Computed values

CuCrO4 [C2/c] | r²SCAN shifted to the HSE06 gap | refractive index at 589 nm (along b): 2.08 | refractive index at 589 nm (at 21° from c): 2.34 | refractive index at 589 nm (at 20° from a): 2.35
Y6RuBi2 [P-62m] | r²SCAN+rVV10 | states at Fermi level with spin-orbit coupling: 0.58 per eV per atom
ZrRh7 [Fm-3m] | DFT-r2SCAN | states at the Fermi level: 0.86 per eV per atom
NaTlTiCl6 [P312] | r²SCAN+rVV10 shifted to the HSE06 gap | theoretical onset above band gap: 0.20 eV | onset of direct absorption at 10 per μm: 2.95 eV | direct absorption at 589 nm: 0.00 per μm | efficiency of an ideal solar cell 0.5 μm thick by direct absorption: 9.0 %
C13H21NO3 [P2_1] | r²SCAN+rVV10 | volume: 8.2 Å³/atom
Rb3Fe2Cl9 [P-3m1] | r²SCAN+U+rVV10 | electron density of states mass: 5.7 m_e | effective density of conduction states at 300 K: 3.4e+20 per cm³ | distance to the next conduction band of its spin: 0.05 eV | hole mass: 2.5 m_e | hole density of states mass: 6.8 m_e | effective density of valence states at 300 K: 4.4e+20 per cm³
Na3Y2PuSe6 [C2/m] | DFT-HSE06 | theoretical least direct gap: 2.56 eV
GaBi [C2/m] | r²SCAN+rVV10 | nearest neighbours (Ga–Ga): 2.75 Å | nearest neighbours (Ga–Bi): 3.01 Å